First-principles data

Q: What does PBEsol ΔSCF on r2SCAN+rVV10 geometries give for a surface Ge atom (bonded to 4 Ge; 3.3 Å below the surface's top heavy atom; one of 8 alike) of Ge(100)-(2×1) with the dangling bond of every dimer atom saturated by one Cl (remark: a 3p hole stands in for the 3d one)?
A: The Ge 3d5/2 BE (vs. E_vac, one-point calibration to experiment) is 35.14 eV and the ΔEB(Ge 3d5/2) relative to the substrate line is -0.06 eV.

Q: What does HSE06 ΔSCF on r2SCAN+rVV10 geometries give for a surface Ge atom (bonded to Cl and 3 Si; 2.1 Å below the surface's top heavy atom) of Si0.5Ge0.5(100)-(2×1), with one Cl on each dimer atom (remark: one random arrangement of the alloy; a 3p hole stands in for the 3d one)?
A: The Ge 3d5/2 BE (vs. E_vac, one-point calibration to experiment) is 35.67 eV and the ΔEB(Ge 3d5/2) relative to the substrate line is 0.55 eV.

Task: estimate the r2SCAN ΔSCF on r2SCAN+rVV10 geometries result for a surface Ge atom (bonded to 5 O; 1.5 Å below the surface's top heavy atom; one of 6 alike) of bare rutile GeO2(110) (remark: its lab check passed, but had no case like this; a 3p hole stands in for the 3d one; less sure, as electrons probably drifted into a level that the hole pulls down).
Answer: Ge 3d5/2 BE (vs. E_vac, one-point calibration to experiment) 39.19 eV, ΔEB(Ge 3d5/2) relative to the substrate line 0.66 eV and Ge 3d5/2 core-level shift from the substrate line (final-state part only) 0.18 eV

Task: estimate the HSE06 ΔSCF on r2SCAN+rVV10 geometries result for a Ge atom (bonded to 4 Cl, and to O of the surface) of intact adsorbed GeCl4 on a-Al2O3 functionalized with OH at 7.2 groups/nm² (coverage = 0.90/nm2) (remark: its lab check passed, but had no case like this; one small patch, and a learned potential made the glass; the surface is metastable, as it has a lower form; a 3p hole stands in for the 3d one; a bond of the surface opens).
Answer: EB(Ge 3d5/2) (adsorbate-free surface E_vac = 0, calibrated to one experimental line) 37.68 eV